Calculated properties

compound & case & theory & remark & result \\
\hline
RP-structured Ba$_2$TiO$_4$ & epitaxial (001) film, -2% in-plane biaxial strain, I4/mmm symmetry & r²SCAN+rVV10 & not checked against measurements & normalized projection of the VBM onto O atoms 0.94; normalized projection of the VBM onto Ba atoms 0.06; titanium character of the conduction-band-edge states 0.97 \\
(2×2)-O/Ru(0001) (0.25 ML, hcp hollow) & O atom (bonded to O, and to 2 Ru of the surface) of intact adsorbed O2, adsorbate coverage of 0.99 per nm² & RPBE ΔSCF on r²SCAN+rVV10 geometries & not checked against measurements; at best metastable, as a reacted form is lower & O 1s chemical shift from oxygen bonded to 2 H in the free H$_2$O molecule, vacuum-referenced by adding the adsorbate-free surface's work function -3.64 eV \\